We ran DFT-PBEsol on La₂Y₃LiS₈ in P1, #1 (remark: doubtful: the cell and its end members may not have kept one structure) and found that its alloy formation enthalpy from the I4̄ parent compounds La₅LiS₈ and Y₅LiS₈ is 14.03 meV per atom.